Formula	Space group	Case	Functional	Remark	Density of states within about 0.4 eV of the Fermi level [states/eV per atom]
tetragonal YTiPt6	P4/mmm	neutral titanium vacancy, 32-atom cell	PBEsol	-	0.626
VCd3Ga3	R-3m	-	GAM	-	0.446
tetragonal La4Pt	I4/m	-	HSE03	-	1.146
TiNbSn4	I4/mcm	neutral Nb-on-Sn antisite, 24-atom cell	v2-sregTM	-	0.643
trigonal Mg3Y3PdAuCu	P3	neutral interstitial yttrium, 27-atom cell	HISS	doubtful: a label or description may not fit the structure that was computed	0.532
orthorhombic TaPbSe2	Cmcm	-	SG4	-	0.412
tetragonal Ru4Zn2GaGe	P4/mmm	neutral ruthenium on the germanium site, 32-atom cell	r2SCAN	-	1.037
Sc6MnGa5	Immm	Mg substituting for Sc (next to 6 Ga, 2 Mn and 6 Sc), 1 in 12	r2SCAN+SOC	-	0.383